Simulation summary

formula, case, theory, remark, binding energy (positive if bound) relative to interstitial H 4.9 Å into the amorphous In2O3 (Fermi level at the CBM of amorphous In2O3) [eV]
N on O's site with added H near the interface of amorphous HfO2 on amorphous In2O3, 0.6 Å into the amorphous In2O3 from interface 1, HSE06, one site in one model; includes a wider rearrangement of the stack; a lower state of another sort isn't counted; not checked against measurements, -0.12